Simulation summary

## MgYSn2 (I4/mmm)
hybrid DFT (HSE06) results
heat of formation: -0.47 eV atom⁻¹

## HfNbCN (Pmma)
PET-MAD-S 1.6 (machine-learned potential) results
remark: without LO-TO splitting
top zone-centre optical mode: 733 cm-1

## Lu$_2$AgSn (Fm$\bar{3}$m), on the lattice of Y2AgSn
HSEsol results
calculated E$_{gap}$: 0.00 eV

## TaVB$_4$ (P6/mmm), on the lattice of ScVB4
DFT (LDA) results
average DOS within approximately ±0.2 eV of the Fermi level: 0.458 states/eV per atom

## TaCu$_2$ (I4/mmm)
hybrid DFT (HSE06) results
heat of formation: 0.17 eV atom⁻¹

## Sc5Co4Pt (P4/mmm)
r2SCAN+rVV10 results
mean atomic volume: 15.8 Å³/atom

## MgNiO$_2$ (Pmmm), -3% uniaxial strain along [001]
DD-RSH-CAM results
calculated E$_{gap}$: 5.47 eV

## B$_3$P$_2$Sb (P3m1), -0.5% biaxial strain in the (0001) plane
DFT (r2SCAN) results
calculated E$_{gap}$: 0.35 eV